We ran r²SCAN on SrAg2Au10 in Fmmm and found that its average Sr Bader charge is 1.51 e, its average Ag Bader charge is 0.17 e and its average Au Bader charge is -0.18 e. We ran r2SCAN+rVV10 shifted to the HSE06 gap on In(NO3)3·5H2O in C2/c and found that its photon energy hν at the 1 per micron onset of direct absorption is 5.79 eV, its computed onset energy in excess of the band gap Eg is 0.05 eV, its photon energy hν at the 10 per micron onset of direct absorption is 6.65 eV, its direct optical absorption coefficient α at λ = 589 nm is 0.00 per μm and its limiting efficiency of a 0.5-micrometre-thick solar cell based on the direct absorption spectrum is 0.0 %. We ran r²SCAN on Sc4C2Bi in R-3m and found that its D(EF) with spin-orbit interaction is 0.30 per eV per atom. When YbGeTeO6 in P312 is calculated with r²SCAN, the D(EF) with spin-orbit interaction is 0.62 per eV per atom. When Rb2Cu2MnCl6 in C2/m is calculated with r2SCAN+U+rVV10, the magnetic moment per atom is 0.00 μB/atom. We ran r2SCAN+rVV10 on Pd2Bi5 in C2/c and found that its zz component of the Pd electric-field-gradient tensor in its principal axis system is -0.71 ×10²¹ V/m², its EFG asymmetry parameter η at the Pd site is 0.99, its size of the Pd NMR quadrupolar coupling CQ is 11.4 MHz and its highest-frequency Pd NQR line is 3.01 MHz. When BaHoFe2O5 in Pmma is calculated with r2SCAN+U, the electron effective mass for density of states calculations is 1.3 m₀, the conduction-band effective DOS at 300 K is 3.7e+19 per cm³, the energy distance to the next-lowest conduction band with the same spin orientation is 0.27 eV, the hole effective mass mh* is 8.3 m₀, the valence band DOS mass is 13 m₀ and the effective valence band density of states (300 K) is 1.2e+21 per cm³. When LBO (LiB3O5) in Pna2_1 is calculated with r²SCAN, the bulk modulus B0 is 88 GPa. We ran r²SCAN on Sc11Mg9Zn4 in Cmmm and found that its average Sc Bader charge is 1.11 e and its average Zn Bader charge is -2.60 e. When K2Cd3Ge2S8 in C2 is calculated with r²SCAN, the r²SCAN energy gap without spin-orbit interaction is 2.28 eV. We ran r²SCAN on MnRh12Pt3 in P4/mmm and found that its Mn 3d orbital occupancy per atom is 5.5, its DOS-weighted average of E − EF over occupied Mn 3d states is -2.92 eV, its Rh 4d orbital occupancy per atom is 8.2, its DOS-weighted average of E − EF over occupied Rh 4d states is -2.94 eV, its Pt 5d orbital occupancy per atom is 8.8 and its DOS-weighted average of E − EF over occupied Pt 5d states is -4.08 eV. We ran r²SCAN on La2Ni3RuSi4 in P-4m2 and found that its mean atoms-in-molecules (AIM) basin volume for La is 19.6 Å3, its mean atoms-in-molecules (AIM) basin volume for Ni is 14.7 Å3, its mean atoms-in-molecules (AIM) basin volume for Ru is 19.6 Å3 and its mean atoms-in-molecules (AIM) basin volume for Si is 15.2 Å3. When La4MgIn2 in R-3m is calculated with r²SCAN, the magnetic moment per atom is 0.00 μB/atom. We ran r²SCAN on RuRh3Zn2 in P4/mmm and found that its width of the photon-energy range with hyperbolic dispersion is 0.00 eV and its average interband ε₂ between 800 and 2500 nm is 69. When Mn3V(PO4)4 in Pm is calculated with HSE, the highest Mn on-site moment magnitude within atom-centered spheres is 3.32 Bohr magnetons and the highest V on-site moment magnitude within atom-centered spheres is 1.51 Bohr magnetons. We ran r²SCAN on PrGdV2O8 in I-4m2 and found that its mean atomic volume is 14.3 A^3/atom. When La6PdSe5 in C2/m is calculated with r2SCAN+rVV10, the mean atomic volume is 28.2 A^3/atom. When Cs4Sn2Te7 in C2/c is calculated with r2SCAN+rVV10, the hole effective mass along b is 1.7 m₀, the hole effective mass along a direction 8° from [101] is 9.9 m₀ and the hole effective mass along a direction 16° from [10−1] is 13 m₀. When Nd2Cu(SO4)2(TeO3)2 in P-1 is calculated with r²SCAN, the Cu-site m_spin magnitude (incl. SOC, excl. 4f moments) is 0.69 Bohr magnetons. We ran r²SCAN on Sc6MnSn2 in P-62m and found that its Sc-3d N(EF) per eV per Sc atom is 0.73, its Mn-3d N(EF) per eV per Mn atom is 0.74, its Sn-5s N(EF) per eV per Sn atom is 0.008 and its Sn-5p N(EF) per eV per Sn atom is 0.28. When LaIrAl5 in P4/mmm is calculated with r²SCAN (remark: metallic, and in good metals electrons carry most of the heat), the electronic thermal conductivity LσT at 300 K (Wiedemann–Franz) is 53 W m⁻¹ K⁻¹, the B/G ratio is 1.36, the speed of longitudinal sound waves is 5.78 km s⁻¹, the speed of sound (transverse waves) is 3.52 km s⁻¹, the average acoustic velocity is 3.89 km s⁻¹, the Debye temperature TD is 431 K and the amorphous limit of the lattice thermal conductivity is 0.99 W m⁻¹ K⁻¹. We ran r2SCAN+U+rVV10 on CoSn2Br6 in C2/c and found that its ΔEf is -0.71 eV atom⁻¹. When Hf3Fe8Sn in R3m is calculated with r²SCAN, the magnetic moment per atom is 1.33 μB/atom. We ran HSE on KAg2LaCl6 in R3 and found that its computed band gap is 3.94 eV.